DFT results

- CuV2Se2S2 [#216]: r²SCAN logarithmic derivative of the magnetic moment with respect to volume 1.10, bulk modulus 91.3 GPa
- Mg2MnIrO6 [#146]: r2SCAN+U mean atoms-in-molecules (AIM) basin volume for Mg 4.6 Å^3, mean atoms-in-molecules (AIM) basin volume for Mn 7.4 Å^3, mean atoms-in-molecules (AIM) basin volume for Ir 11.7 Å^3, mean atoms-in-molecules (AIM) basin volume for O 12.1 Å^3
- NbRhP [P-62m]: r²SCAN real part of the dielectric constant at a wavelength of 633 nm 0.99, ε_2 at 633 nm 28
- PbBi6O4(PO4)4 [#2]: r²SCAN density-of-states mass of conduction electrons 1.9 mₑ, effective density of states in the conduction band at room temperature 6.5e+19 per cm³, E_CB2 − E_CB1 0.33 eV, m_h 4.7 mₑ, m*_DOS,h 4.5 mₑ, N_v at room temperature 2.4e+20 per cm³
- La6Ru3Te [#11]: r²SCAN Fermi-level density of states g(E_F) in the presence of SOC 0.49 per eV per atom
- Sr3P6O6N8 [#147]: r²SCAN electron effective mass in the ab plane 0.83 mₑ, electron effective mass along c 0.66 mₑ
- Cs3CaNp2O9 [#156]: r2SCAN+U E_VBM − E_VBM(opposite spin) 0.02 eV, E_CBM(opposite spin) − E_CBM 0.05 eV
- YTa7O19 [P-6c2]: r²SCAN bulk modulus K 201 GPa
- Ca2Hf3O8 [C2/m]: r²SCAN ⟨q_Bader⟩(Ca) 1.64 e, ⟨q_Bader⟩(Hf) 2.65 e, ⟨q_Bader⟩(O) -1.40 e
- Ba3Sn2O7 [#65]: r2SCAN+rVV10 ρ 6.86 g/cc
- ErNiSn [#62]: r²SCAN occupation n_5d per Er atom 2.2, occupied Er 5d band center relative to the Fermi level -2.46 eV, occupation n_3d per Ni atom 8.9, occupied Ni 3d band center relative to the Fermi level -1.75 eV, occupation n_5s per Sn atom 1.3, occupied Sn 5s band center relative to the Fermi level -7.96 eV
- La2IrCu3 [#69]: r²SCAN colour parameter L* 77, a* coordinate in CIELAB color space 2, b* value 0.00, chroma in the CIE L*a*b* colour space 2